Calculated properties

| Compound | Case | Theory | Remark | Result |
|---|---|---|---|---|
| freestanding HfO2 membrane with (010) faces and 6 cation layers, derived from the monoclinic P21/c polymorph | 1 O replaced by 2 Cl apiece on each surface per 26 Å² cell | r2SCAN+rVV10 | not checked against measurements | surface energy (mean of both faces, relative to the crystal and free HCl and H2O at 0 K) 1.38 J/m2; energy relative to the bulk monoclinic (P21/c) phase and free HCl and H2O at 0 K 377.4 meV per cation; energy change from the bare film (per O replaced by 2 Cl, taking up HCl and giving off H2O, negative if favorable) -0.689 eV; magnitude of the difference between its faces' vacuum levels 0.02 eV; change in ionisation energy from the bare film (from the bulk band edge, mean of both faces) 0.34 eV |
| a free-standing (101) film of 5 cation layers cut from tetragonal (P42/nmc) Hf0.5Zr0.5O2 | indexed on a 3.6 × 3.6 × 5.2 Å cell, Hf and Zr in alternate planes, with 3 NH3 taken up on each face per 45 Å² cell | PBEsol on r2SCAN+rVV10 geometries | not checked against measurements; it may have no barrier to the lower form; only metastable | surface energy (mean of both faces, relative to the crystal and free NH3 at 0 K) 0.27 J/m2; energy relative to the bulk monoclinic (P21/c) phase and free NH3 at 0 K 182.8 meV per cation; energy change from the bare film (per NH3 taken up, negative if favorable) -0.888 eV |